| Formula | System | Theory | ⁹Be hyperfine tensor principal value of least absolute size [MHz] | Principal ⁹Be hyperfine coupling of middle magnitude [MHz] | ⁹Be hyperfine tensor principal value of greatest absolute size [MHz] |
|---|---|---|---|---|---|
| diamond (C) | complex of beryllium on a lattice site and nitrogen on a lattice site, charge 0, spin 1/2, about Cs symmetry, nucleus: Be with 1 N at 1.62 Å and 3 C at 1.64 to 1.77 Å, part of the defect, 1.77 Å from the atom with the most spin | HSE06 hybrid DFT | -4.49 | 7.20 | 7.51 |